Calculated properties

At the r²SCAN on HSE06 geometries level, the gold-nitrogen pair (Au_Si–N_Si) in diamond cubic silicon (charge -1, spin 1/2, about Cs symmetry, nucleus: Si with 4 Si at 2.31 to 2.36 Å, 3.83 Å from the atom with the most spin, mean of 2 alike) shows a Voronoi atomic spin population ρ of 0.020 electrons.